Simulation summary

Compound  Space group  Theory  Result
orthorhombic Y3Pt3InSn2  Amm2  DFT-r2SCAN  mean Bader basin volume (Y) 15.1 Å³; mean Bader basin volume (Pt) 27.4 Å³; mean Bader basin volume (In) 21.3 Å³; mean Bader basin volume (Sn) 22.8 Å³
monoclinic Au5Sn6  C2/m  DFT-r2SCAN  states at Fermi level with spin-orbit coupling 0.40 per eV per atom
tetragonal CsHgBr2  I-42m  DFT-HSE06  calculated band gap 1.3 eV
CuInCr4S8  F-43m  DFT-r2SCAN  elastic constant (C11) 135 GPa; elastic constant (C12) 70.2 GPa; elastic constant (C44) 48.0 GPa
orthorhombic Sr2FeIr2  Immm  DFT-r2SCAN  sizes of spin moments (with spin-orbit coupling, Fe) 3.03 μB; sizes of spin moments (with spin-orbit coupling, Ir) 0.16 μB; net spin moment (with spin-orbit coupling) 0.29 μB per formula unit
monoclinic Nd5Cu5O13  P2/m  DFT-r2SCAN  states at the Fermi level per eV per atom of its element (Nd 5d) 0.007; states at the Fermi level per eV per atom of its element (Cu 3d) 0.25; states at the Fermi level per eV per atom of its element (O 2p) 0.10
monoclinic Y2Fe2Si2C  C2/m  DFT-r2SCAN  shear modulus 78.9 GPa; Young's modulus 190 GPa; Poisson ratio 0.21; density 5.41 g/cm³; hydrostatic bulk modulus 107 GPa; universal anisotropy index 0.42
monoclinic Cs6ZnCoO5  Cm  r²SCAN+U+rVV10  magnetisation 0.11 T
CoV3Sb2(PO4)6  P1  r²SCAN+U  electrons per atom (filled shells, Sb 5p) 1.3; band centre from the valence band top (filled shells, Sb 5p) -5.74 eV; electrons per atom (filled shells, P 3p) 1.0; band centre from the valence band top (filled shells, P 3p) -6.77 eV; electrons per atom (filled shells, O 2p) 5.0; band centre from the valence band top (filled shells, O 2p) -4.70 eV
tetragonal Ca5CuZn4  P4/mmm  DFT-r2SCAN  field gradient Vzz (Cu) -0.53 ×10²¹ V/m²; field gradient's asymmetry (Cu) 0.00; quadrupole coupling size (Cu) 2.83 MHz; highest NQR line (Cu) 1.42 MHz
monoclinic MgRh4Zn5  C2/m  DFT-r2SCAN  unscreened plasma energy of free electrons 4.60 eV; least unscreened plasma energy over polarisations 4.05 eV; lowest plasmon 13.39 eV; plasmonic quality −ε1/ε2 at 633 nm 0.18; sunlight absorbed by an opaque piece 41 %; daylight through a 10 nm film 24 %
cubic BaTaO3  Pm-3m  DFT-r2SCAN  states at the Fermi level 0.23 per eV per atom
monoclinic Y2RuGa2  C2/m  DFT-r2SCAN  states at the Fermi level 0.66 per eV per atom
C16H16N2O4S  P21  DFT-HSE06  calculated least direct gap 2.76 eV; calculated band gap with spin-orbit coupling 2.72 eV
monoclinic TlFe2Br8  C2/m  r²SCAN+U+rVV10  bulk over shear modulus 2.49; longitudinal sound speed 1.93 km/s; transverse sound speed 0.98 km/s; mean sound speed 1.10 km/s; Debye temperature 103 K; minimum lattice thermal conductivity 0.21 W/(m K)
rhombohedral Gd2(SO4)3  R-3c  DFT-r2SCAN  field gradient Vzz (Gd) 2.80 ×10²¹ V/m²; field gradient's asymmetry (Gd) 0.00; quadrupole coupling size (Gd) 86.1 MHz; highest NQR line (Gd) 43.0 MHz; field gradient Vzz (S) 0.51 ×10²¹ V/m²; field gradient's asymmetry (S) 0.10